At the DFT (LDA) level, PbGe9 [Cm, no. 8] (remark: doubtful: it includes the strain energy of another functional's geometry) shows a heat of formation of 0.08 eV/atom. According to DFT-HSE06, Au2K2Se3S [Amm2, no. 38] has a heat of formation of -0.63 eV/atom. At the r²SCAN+SOC level, IrV2C [R3m, no. 160] (remark: doubtful: it includes the strain energy of another functional's geometry) shows a heat of formation of -0.63 eV/atom. According to SCAN, Ca6ZrO8 [Fm-3m] (remark: doubtful: it includes the strain energy of another functional's geometry) has a heat of formation of -3.41 eV/atom. At the DFT-r2SCAN level, Cd4RbP2As [P4/mmm, no. 123] shows a heat of formation of -0.29 eV/atom. At the DFT-PBEsol level, PbSnO3 [Cmcm] shows a heat of formation of -1.46 eV/atom. At the PET-OMAD-S (machine-learned potential) level, Li2GeTe3 [Imm2, no. 44] shows a heat of formation of -0.46 eV/atom. At the rVV10 level, GeSnS2Te2 [P3m1, no. 156] shows a heat of formation of -0.19 eV/atom.